First-principles data

1. germanium (Ge), point defect Te(Ge), charge +1, 1 unpaired electron, no free-carrier scattering: HSE06 (partly with r2SCAN force constants) + T-matrix and Boltzmann transport (remark: the same calculation in r2SCAN missed its lab check on dopants that give free carriers; leaves out scattering by the defect's spin or reorientation; from a small supercell, whose images affect the defect strongly) lattice heat conductivity for 1 × 10¹⁷ defects per cubic centimetre at 300 K 66.4 W/mK, kL (300 K, defect conc. 1e18 cm⁻³) 65.7 W/mK, lattice thermal conductivity κl (300 K, 1e19 defects/cm³) 60.0 W/mK, lattice thermal conductivity at 300 K for a defect concentration of 1 × 10²⁰ cm⁻³ 40.3 W/mK, κ_lat(300 K) at a defect concentration of 1×10²¹ cm⁻³ 16.5 W/mK